Computed values

[r2SCAN+rVV10 with HSE06 band edges] chalcopyrite ZnSiSb₂, Zn-on-Si antisite defect, at the allowed chemical potentials that minimize its formation energy (remark: further charges may be stable): formation energy with Fermi level in mid gap = -0.26 eV
[r2SCAN with HSE06 band edges] neodymium sulfate hydroxide (Nd(SO₄)(OH)) in P2₁/c, no. 14, O vacancy, Wyckoff 4e, x = 0.3, y = 0.67, z = 0.44: emission width at 300 K (hole capture at charge -1) = 0.68 eV
[HSE] La3InTe6 in Cmc21, (110) surface, ending in Te over La, Te, Te, La, Te, In and LaTe, from the bulk band edges: ionization potential = 5.38 eV
[HSE] SrZnV2O7 in P21/c, (100) surface, ending in O over O and SrZnVO2, from the bulk band edges: electron affinity = 4.03 eV
[r²SCAN] MgIr3Si7 in R-3c, neutral Ir vacancy, Ir-rich: unrelaxed formation energy = 4.57 eV, change of net moment = 0.0 μB
[r²SCAN] BaIn₄ in I4/mmm, no. 139, dilute Si impurity (remark: it replaces In): heat of solution at saturation = 0.51 eV, change of volume = -11.5 Å³ per solute atom
[HSE] okayamalite (Ca₂SiB₂O₇), (201) slab, terminated by 2 O, with O beneath, from the bulk band edges: ionization potential = 7.71 eV
[r²SCAN] Ni₃Pt₀.₅Al₀.₅ in Pm-3m, no. 221, disordered solid solution: volume = 11.4 Å³ per atom
[r²SCAN] Sc₆Zr₂O (001) surface in C2/m, no. 12, ScZr-terminated, with ScZr beneath and, on the other side, terminated by 2 Sc, with O beneath: mean surface energy = 1.35 J/m², mean tensile surface stress averaged over directions = 0.4 N/m
[r2SCAN+rVV10 with HSE06 band edges] cubic indium monoarsenide in F-43m, no. 216, H-for-As substitution (remark: further charges may be stable): transition level above valence band (+2/0) = 0.31 eV, transition level below conduction band (+2/0) = 0.11 eV
[r2SCAN+rVV10 with HSE06 band edges] Cu₂InAlTe₄ in I-42m, no. 121, Al vacancy: transition level above valence band (0/-1) = 0.08 eV, transition level below conduction band (0/-1) = 1.11 eV, transition level above valence band (-1/-2) = 0.40 eV, transition level below conduction band (-1/-2) = 0.79 eV, transition level above valence band (-2/-3) = 0.74 eV, transition level below conduction band (-2/-3) = 0.45 eV
[HSE] ZnSnSbP (010) surface in Cc, no. 9, SnSb-terminated, with P beneath, from the bulk band edges: ionization potential = 4.95 eV
[r²SCAN] NbSiAs (100) surface in P4/nmm, no. 129, terminated by a half-occupied layer of NbSiAs, with NbSiAs beneath: tensile surface stress averaged over directions = 1.4 N/m
[r²SCAN] L21 ThAu₂In (100) surface, terminated by a half-occupied layer of Au, with ThIn beneath: work function = 4.31 eV
[r2SCAN with HSE06 band edges] BaZnTe2O7 in Ama2, N on O's site, site 4b at 0.25 0.48 0.97: transition level above valence band (+2/+1) = 0.79 eV, transition level below conduction band (+2/+1) = 2.78 eV, transition level above valence band (+1/0) = 1.46 eV, transition level below conduction band (+1/0) = 2.11 eV, transition level above valence band (0/-1) = 1.87 eV, transition level below conduction band (0/-1) = 1.70 eV
[r²SCAN] FePd₂Se₂ in Ibam, no. 72, neutral Pd vacancy, Pd-rich limit: formation energy = 0.20 eV